## monoclinic iron(II) titanate (010) surface in Cc
r2SCAN+U results
remark: with the H2O split
energy change upon H₂O adsorption on a metal or metalloid ion: -1.82 eV
cation-site adsorption energy of H₂O relative to that of NH₃: -0.30 eV

## monoclinic Ba₂Cr₂Ti₄O₁₃ (20-1) surface in C2/m
r2SCAN+U results
energy change upon H₂O adsorption on a metal or metalloid ion: -1.42 eV
energy change upon NH₃ adsorption on a metal or metalloid ion: -1.64 eV
cation-site adsorption energy of H₂O relative to that of NH₃: 0.22 eV

## calcite-type gallium borate (10-14) surface, on: cation
r²SCAN results
energy change upon H₂O adsorption on a metal or metalloid ion: -1.25 eV
energy change upon NH₃ adsorption on a metal or metalloid ion: -1.51 eV
cation-site adsorption energy of H₂O relative to that of NH₃: 0.27 eV

## orthorhombic Ca₃In₂O₆ (001) surface in Pmc2₁
r²SCAN results
remark: with the H2O split
energy change upon H₂O adsorption on a metal or metalloid ion: -2.67 eV

## tetragonal PbZrO₄ (001) surface in I4₁/a
r²SCAN results
energy change upon H₂O adsorption on a metal or metalloid ion: -0.96 eV
energy change upon NH₃ adsorption on a metal or metalloid ion: -1.06 eV
cation-site adsorption energy of H₂O relative to that of NH₃: 0.10 eV

## triclinic V₅W₃O₂₀ (100) surface in P1
r2SCAN+U results
energy change upon H₂O adsorption on a metal or metalloid ion: -1.12 eV
energy change upon CO adsorption on a metal or metalloid ion: -0.46 eV
cation-site adsorption energy of CO relative to that of H₂O: 0.66 eV

## monoclinic Ca₂V₃O₈ (100) surface in C2/m, on: cation
r²SCAN results
energy change upon H₂O adsorption on a metal or metalloid ion: -1.18 eV
energy change upon NH₃ adsorption on a metal or metalloid ion: -0.97 eV
cation-site adsorption energy of H₂O relative to that of NH₃: -0.21 eV

## tetragonal Mg₄VO₅ (001) surface in I4/m
r2SCAN+U results
energy change upon H₂O adsorption on a metal or metalloid ion: -0.68 eV
energy change upon NH₃ adsorption on a metal or metalloid ion: -0.80 eV
cation-site adsorption energy of H₂O relative to that of NH₃: 0.12 eV

## rhombohedral Sc₃RhO₆ (01-12) surface in R-3, on: cation
r²SCAN results
remark: with the H2O split
energy change upon H₂O adsorption on a metal or metalloid ion: -2.89 eV
cation-site adsorption energy of CO relative to that of H₂O: 0.88 eV

## monoclinic Sr₃CaTi₄O₁₂ (010) surface in Pm, on: cation
r²SCAN results
remark: with the H2O split
energy change upon H₂O adsorption on a metal or metalloid ion: -1.44 eV
cation-site adsorption energy of H₂O relative to that of NH₃: -0.40 eV

## beta-BBO (01-12) surface
r²SCAN results
energy change upon H₂O adsorption on a metal or metalloid ion: -1.15 eV
energy change upon NH₃ adsorption on a metal or metalloid ion: -0.82 eV
cation-site adsorption energy of H₂O relative to that of NH₃: -0.32 eV

## NaGaTiO4 in Pmmn, (010) surface
r2SCAN+U results
energy change upon H₂O adsorption on a metal or metalloid ion: -1.06 eV
energy change upon NH₃ adsorption on a metal or metalloid ion: -0.75 eV

## triclinic Na₄WO₅ (1-11) surface in P-1
r²SCAN results
energy change upon H₂O adsorption on a metal or metalloid ion: -0.88 eV
energy change upon NH₃ adsorption on a metal or metalloid ion: -0.66 eV
cation-site adsorption energy of H₂O relative to that of NH₃: -0.22 eV

## monoclinic Mn₅O₈ (31-1) surface in C2/m
r2SCAN+U results
energy change upon H₂O adsorption on a metal or metalloid ion: -0.95 eV
energy change upon NH₃ adsorption on a metal or metalloid ion: -1.38 eV
cation-site adsorption energy of H₂O relative to that of NH₃: 0.43 eV

## TiV2O4 in Cmmm, (201) surface, on: cation
r2SCAN+U results
energy change upon H₂O adsorption on a metal or metalloid ion: -0.84 eV
energy change upon NH₃ adsorption on a metal or metalloid ion: -0.99 eV
cation-site adsorption energy of H₂O relative to that of NH₃: 0.15 eV

## VO in Pmmn, (010) surface
r2SCAN+U results
energy change upon H₂O adsorption on a metal or metalloid ion: -0.71 eV
energy change upon NH₃ adsorption on a metal or metalloid ion: -0.80 eV
cation-site adsorption energy of H₂O relative to that of NH₃: 0.08 eV

## SrCa4O5 in C2/m, (31-2) surface
r²SCAN results
remark: with the H2O split
energy change upon H₂O adsorption on a metal or metalloid ion: -1.28 eV
cation-site adsorption energy of H₂O relative to that of NH₃: -0.75 eV

## wolframite-type iron tungstate (010) surface
r2SCAN+U results
energy change upon H₂O adsorption on a metal or metalloid ion: -0.88 eV
energy change upon NH₃ adsorption on a metal or metalloid ion: -1.11 eV
cation-site adsorption energy of H₂O relative to that of NH₃: 0.23 eV

## Fe2GaO2(BO3) in Pbam, (001) surface, on: cation, u: Fe 4.5
r2SCAN+U with 4.5 eV on Fe results
remark: with the H2O split
energy change upon H₂O adsorption on a metal or metalloid ion: -1.02 eV
cation-site adsorption energy of H₂O relative to that of NH₃: 0.11 eV

## Ti15VO24 in P1, (011) surface
r2SCAN+U results
remark: with the H2O split
energy change upon H₂O adsorption on a metal or metalloid ion: -1.33 eV

## tetragonal CaCo₂O₄ (211) surface in I4₁/a
r2SCAN+U results
remark: with the H2O split
energy change upon H₂O adsorption on a metal or metalloid ion: -2.06 eV
cation-site adsorption energy of CO relative to that of H₂O: 1.05 eV

## orthorhombic Pb₂PtO₆ (101) surface in Pnnm
r²SCAN results
energy change upon H₂O adsorption on a metal or metalloid ion: -1.27 eV
energy change upon NH₃ adsorption on a metal or metalloid ion: -1.54 eV
cation-site adsorption energy of H₂O relative to that of NH₃: 0.27 eV

## monoclinic Rb₂CaWO₂(PO₄)₂ (110) surface in C2, on: cation
r²SCAN results
energy change upon H₂O adsorption on a metal or metalloid ion: -1.49 eV
energy change upon NH₃ adsorption on a metal or metalloid ion: -1.12 eV
cation-site adsorption energy of H₂O relative to that of NH₃: -0.36 eV

## NaNd(SO4)2 in P-1, (010) surface, on: cation
r²SCAN results
energy change upon H₂O adsorption on a metal or metalloid ion: -1.05 eV
energy change upon NH₃ adsorption on a metal or metalloid ion: -1.10 eV
cation-site adsorption energy of H₂O relative to that of NH₃: 0.05 eV

## β-iron(II) molybdate (110) surface
r2SCAN+U results
energy change upon H₂O adsorption on a metal or metalloid ion: -0.60 eV
energy change upon NH₃ adsorption on a metal or metalloid ion: -0.85 eV
cation-site adsorption energy of H₂O relative to that of NH₃: 0.24 eV

## 2H-silver ferrite (10-10) surface
r2SCAN+U results
energy change upon H₂O adsorption on a metal or metalloid ion: -0.68 eV
energy change upon NH₃ adsorption on a metal or metalloid ion: -0.81 eV
cation-site adsorption energy of H₂O relative to that of NH₃: 0.13 eV

## cubic ZnCoFe₄O₈ (100) surface in F-43m
r2SCAN+U results
energy change upon H₂O adsorption on a metal or metalloid ion: -1.26 eV
energy change upon NH₃ adsorption on a metal or metalloid ion: -1.31 eV
cation-site adsorption energy of H₂O relative to that of NH₃: 0.05 eV

## hexagonal Zn₂InGaO₅ (10-10) surface in P6₃/mmc
r²SCAN results
energy change upon H₂O adsorption on a metal or metalloid ion: -1.14 eV
energy change upon CO adsorption on a metal or metalloid ion: -0.48 eV
cation-site adsorption energy of CO relative to that of H₂O: 0.66 eV

## ZnGeTeO6 in P312, (0001) surface
r²SCAN results
energy change upon H₂O adsorption on a metal or metalloid ion: -1.11 eV
energy change upon CO adsorption on a metal or metalloid ion: -0.67 eV
cation-site adsorption energy of CO relative to that of H₂O: 0.45 eV

## monoclinic BaV₃O₈ (10-1) surface in P2₁/m
r2SCAN+U results
energy change upon H₂O adsorption on a metal or metalloid ion: -0.81 eV
energy change upon NH₃ adsorption on a metal or metalloid ion: -0.80 eV
cation-site adsorption energy of H₂O relative to that of NH₃: -0.01 eV

## rhombohedral MgTi₃O₆ (2-1-16) surface in R-3
r2SCAN+U results
energy change upon H₂O adsorption on a metal or metalloid ion: -1.45 eV
energy change upon CO adsorption on a metal or metalloid ion: -0.86 eV
cation-site adsorption energy of CO relative to that of H₂O: 0.59 eV

## NaLi2CrO4 in I-42m, (101) surface
r2SCAN+U results
energy change upon H₂O adsorption on a metal or metalloid ion: -0.89 eV
energy change upon NH₃ adsorption on a metal or metalloid ion: -0.75 eV
cation-site adsorption energy of H₂O relative to that of NH₃: -0.14 eV